{"compound": "fcc Cu Σ9 (221)[11̄0] symmetrical tilt grain boundary containing N", "system": "interstitial occupancy, solute areal density of 2.61×10¹⁴ cm⁻²", "method": "DFT-r2SCAN", "shortest N-Cu distance [Å]": 2.00, "Bader charge of the N solute [e]": -1.19, "expansion normal to the boundary, relative to the clean one [Å]": 0.09}